Formula; Theory; Dopant supersaturation [eV]
GaSb doped to 10^20.4 cm⁻³ with beryllium and grown at 700 °C with the anion chemical potential a fraction 0.5 of the way from the anion-poor to the anion-rich limit; HSE (33% exact exchange) defect energies in mass action; 0.301